Ni5Al [P-62m] was studied in r²SCAN, where its CIE 1976 lightness equals 84, its a* equals 0.00, its b* equals 7 and its CIELAB chroma equals 7.

Zr2RuGa8 [P4/mmm] was studied in r²SCAN, where its CIE 1976 lightness equals 77, its a* equals 3, its b* equals -2 and its CIELAB chroma equals 4.

Zr5Ni2Pt [I4/mcm] was studied in r²SCAN, where its CIE 1976 lightness equals 79, its a* equals 2, its b* equals 4 and its CIELAB chroma equals 4.

Within r²SCAN, CaNi2Ga5 [Immm] is found to have a CIE 1976 lightness of 80, an a* of 1, a b* of 7 and a CIELAB chroma of 7.

Within r²SCAN, Zr2Fe2Ga [P4/mbm] is found to have a CIE 1976 lightness of 79, an a* of -1, a b* of 1 and a CIELAB chroma of 2.

ScZn2Si [P4/mmm] was studied in r²SCAN, where its CIE 1976 lightness equals 83, its a* equals -2, its b* equals 0.00 and its CIELAB chroma equals 2.

Pd5AgGa3 [P63/mcm] was studied in r²SCAN, where its CIE 1976 lightness equals 79, its a* equals 3, its b* equals 6 and its CIELAB chroma equals 7.

Within r²SCAN, YbCu4Al8 [I4/mmm] is found to have a CIE 1976 lightness of 84, an a* of 1, a b* of -3 and a CIELAB chroma of 4.

BaCa4Zn5 [P4/mmm] was studied in r²SCAN, where its CIE 1976 lightness equals 80, its a* equals -2, its b* equals 0.00 and its CIELAB chroma equals 2.

CaPd4Zn2In [R-3m] was studied in r²SCAN, where its CIE 1976 lightness equals 76, its a* equals 7, its b* equals 5 and its CIELAB chroma equals 9.

Within r²SCAN, TaIrAl [I4mm] is found to have a CIE 1976 lightness of 75, an a* of 2, a b* of 2 and a CIELAB chroma of 3.

Pd3S8 [R-3] was studied in r²SCAN, where its CIE 1976 lightness equals 63, its a* equals 16, its b* equals 15 and its CIELAB chroma equals 22.

Within r²SCAN, Cu4Au2Al [Cmmm] is found to have a CIE 1976 lightness of 86, an a* of 3, a b* of 6 and a CIELAB chroma of 7.

Y2CTe [P63/mmc] was studied in r²SCAN, where its CIE 1976 lightness equals 69, its a* equals -9, its b* equals 15 and its CIELAB chroma equals 17.

Within r²SCAN, ScHf3Zn4 [Pmmm] is found to have a CIE 1976 lightness of 79, an a* of -1, a b* of 2 and a CIELAB chroma of 2.

Within r2SCAN+rVV10, AcPdSb [P63/mmc] is found to have a CIE 1976 lightness of 73, an a* of 1, a b* of 11 and a CIELAB chroma of 11.

Within r2SCAN+rVV10, NiBi3Te [P21/m] is found to have a CIE 1976 lightness of 80, an a* of -1, a b* of 0.00 and a CIELAB chroma of 1.

Zr2MnPd [P4/mmm] was studied in r²SCAN, where its CIE 1976 lightness equals 79, its a* equals -1, its b* equals 8 and its CIELAB chroma equals 8.

Within r²SCAN, Sc2GaGe [P21/m] is found to have a CIE 1976 lightness of 73, an a* of -5, a b* of 1 and a CIELAB chroma of 5.

Ca3Pt2Sn7 [Cmmm] was studied in r²SCAN, where its CIE 1976 lightness equals 79, its a* equals 2, its b* equals 4 and its CIELAB chroma equals 4.

SrMnGaP [P4/nmm] was studied in r2SCAN+rVV10, where its CIE 1976 lightness equals 69, its a* equals 6, its b* equals 4 and its CIELAB chroma equals 8.

Within r²SCAN, ZrCo2Zn [Fm-3m] is found to have a CIE 1976 lightness of 77, an a* of 2, a b* of -2 and a CIELAB chroma of 3.

Within r²SCAN, Ti2FeIrSb2 [R3m] is found to have a CIE 1976 lightness of 74, an a* of -2, a b* of -2 and a CIELAB chroma of 3.

Within r²SCAN, bcc lanthanum is found to have a CIE 1976 lightness of 86, an a* of 3, a b* of -5 and a CIELAB chroma of 5.